[r²SCAN] wurtzite gallium(III) nitride (P63mc), interstitial fluorine atom adjacent to an oxygen atom occupying a nitrogen lattice site, charge 0, Cs symmetry, atom: the defect's F, with 3 Ga, 1 O and 2 N as neighbours: on-site force constant (stiffest axis, with all other atoms held) = 17.3 eV/Å², on-site force constant (middle axis, with all other atoms held) = 10.7 eV/Å², on-site force constant (softest axis, with all other atoms held) = 10.4 eV/Å²